Computed values

## Pd4Te3Se2 (space group C2/m)
r²SCAN results
plasma frequency: 3.78 eV
root mean square (RMS) electron velocity on the Fermi surface: 5.24 ×10⁵ m/s
interconnect figure of merit ρλ: 19.5 ×10⁻¹⁶ Ω m²
ħω_p,min: 2.64 eV
Drude plasma energy (maximum over directions): 4.66 eV
ρλ product along the best axis: 13.6 ×10⁻¹⁶ Ω m²